First-principles data

- amorphous InGaZnO<sub>4</sub> quenched at 270 K/ps, O atom (bonded to 3 Ga; 2.98 Å from the defect) at an O vacancy holding one H (charge -1; as H on metal; the missing O was bonded to 1 In, 1 Ga and 2 Zn; nearest metals Ga at 1.9 Å, In at 2.2 Å, Zn at 2.2 Å, Zn at 2.7 Å and Zn at 3.6 Å): r²SCAN (remark: such values missed their lab check; a learned potential made the glass; it may ionize in a larger cell; metals trap two of the electrons, and in HSE06 such forms are almost never as stable as charge +1) ¹⁷O QCC (C_Q) 4.98 MHz, electric-field-gradient (EFG) asymmetry η 0.36